Calculations on Hf$_{2}$Rh$_{3}$Zn$_{3}$ (#99) (biaxial ε$_{∥}$ = +1.5%, (001) plane) with DFT (PBE) yield a density of states within about 0.2 eV of the Fermi level of 0.464 states/eV per atom, an energy relative to the unstrained cell of 3.625 meV/atom and a mean in-plane stress, positive in tension of 2.320 GPa.
With DFT (LDA), we obtain for WP$_{2}$ (#36) (under uniaxial strain of +1.2% in the [100] direction) a density of states within about 0.2 eV of the Fermi level of 0.185 states/eV per atom, an energy relative to the unstrained cell of 1.775 meV/atom and a uniaxial stress, positive in tension of 3.542 GPa.
Calculations on ordered Sn$_{0.5}$Ge$_{0.5}$ (#69) ([100], [010] shear strain component = +1.2%) with DFT (PBE) yield a density of states within about 0.2 eV of the Fermi level of 0.402 states/eV per atom, a mean Fermi velocity of 8.797 10⁵ m/s, an energy relative to the unstrained cell of 0.370 meV/atom and a shear stress of 0.363 GPa.
Calculations on a sheet of Nb$_{3}$WS$_{4}$Se$_{4}$ (uniaxial strain of +3% in the sheet plane, transverse to the shortest primitive vector) with GFN1-xTB (tight binding) yield a density of states within about 0.2 eV of the Fermi level of 0.879 states/eV per atom, an energy relative to the unstrained cell of 4.763 meV/atom and a uniaxial stress, positive in tension of 1.501 N/m.